{"formula": "α-MoB2", "sg": "P6/mmm", "xc": "PBEsol", "θ_D from the mean sound velocity [K]": 767.6, "lab value": "MoB2 (phase not stated): Debye temperature 534 K (calorimetric, low-temperature heat capacity)"}
{"formula": "Sr2Ge", "sg": "Pnma", "xc": "PBEsol", "θ_D from the mean sound velocity [K]": 209.8}
{"formula": "omega-phase Ti", "xc": "PBEsol", "θ_D from the mean sound velocity [K]": 475.4, "lab value": "Ti (phase not stated): Debye temperature 420 K (low temperature limit)"}
{"formula": "InAl2N3", "sg": "P3m1", "xc": "PBEsol", "θ_D from the mean sound velocity [K]": 606.8}
{"formula": "Al3P2As", "sg": "Imm2", "xc": "PET-MAD-S 1.6 (machine-learned potential)", "θ_D from the mean sound velocity [K]": 475.6}
{"formula": "Rb3AgBr4", "sg": "Pm-3m", "xc": "PET-OMAD-S (machine-learned potential)", "θ_D from the mean sound velocity [K]": 146.3}
{"formula": "NbTaW2", "sg": "P4/mmm", "xc": "PBEsol", "θ_D from the mean sound velocity [K]": 299.9}
{"formula": "Cd3ZnS4", "sg": "P-4m2", "xc": "PBEsol", "θ_D from the mean sound velocity [K]": 242.8}
{"formula": "Au", "xc": "PBE", "θ_D from the mean sound velocity [K]": 132.4, "lab value": "Debye temperature 165 K (fcc)"}
{"formula": "In4P3As", "sg": "R3m", "xc": "PBEsol", "θ_D from the mean sound velocity [K]": 278.5}
{"formula": "KNaH2", "sg": "P4/mmm", "xc": "PBEsol", "θ_D from the mean sound velocity [K]": 384.2}
{"formula": "GeSi3", "sg": "P-4m2", "xc": "PBEsol", "θ_D from the mean sound velocity [K]": 520.3}